{"formula": "amorphous indium-gallium oxide (1:1 In:Ga)", "case": "nearest metal to an H on metal at an O vacancy holding two H (charge +2)", "xc": "r2SCAN ΔSCF", "remark": "not checked against measurements; a learned potential made the glass; some sites aren't minima in HSE06", "1σ width of the Ga 2p core-level shift (CLS) distribution for the 7 sites where that species is Ga [eV]": 0.28}
{"formula": "amorphous InGaZnO4 (cooled at 270 K/ps)", "case": "metal with a share of the trapped electrons at an O vacancy holding one H (charge -1; with two electrons trapped on metals)", "xc": "r2SCAN ΔSCF", "remark": "not checked against measurements; a learned potential made the glass; most sites may ionize in a larger cell; some sites include a lasting rearrangement of the glass; most sites are probably less stable than at charge +1", "1σ width of the Ga 2p core-level shift (CLS) distribution for the 7 sites where that species is Ga [eV]": 0.36}
{"formula": "amorphous indium-gallium oxide (3:1 In:Ga)", "case": "metal atom (of those within 4 Å) whose 1s level changes most at an O vacancy (charge +2)", "xc": "HSE06 ΔSCF on r2SCAN geometries", "remark": "not checked against measurements; a learned potential made the glass; some sites aren't minima in HSE06; some sites include a lasting rearrangement of the glass", "1σ width of the Ga 2p core-level shift (CLS) distribution for the 8 sites where that species is Ga [eV]": 0.37, "1σ width of the In 3d core-level shift (CLS) distribution for the 27 sites where that species is In [eV]": 0.26}
{"formula": "amorphous oxide with a metal composition of In:Ga:Zn = 1:2:1", "case": "nearest metal to an H on metal at an O vacancy holding two H (charge +2)", "xc": "HSE06 ΔSCF on r2SCAN geometries", "remark": "not checked against measurements; a learned potential made the glass; some sites include a lasting rearrangement of the glass", "1σ width of the Ga 2p core-level shift (CLS) distribution for the 4 sites where that species is Ga [eV]": 0.18}
{"formula": "amorphous oxide with a metal composition of In:Ga:Zn = 1:4:1", "case": "metal atom (of those within 4 Å) whose 1s level changes most at interstitial H (charge +1)", "xc": "HSE06 ΔSCF on r2SCAN geometries", "remark": "not checked against measurements; a learned potential made the glass; some sites include a lasting rearrangement of the glass", "1σ width of the Ga 2p core-level shift (CLS) distribution for the 24 sites where that species is Ga [eV]": 0.24, "1σ width of the Zn 2p core-level shift (CLS) distribution for the 5 sites where that species is Zn [eV]": 0.50}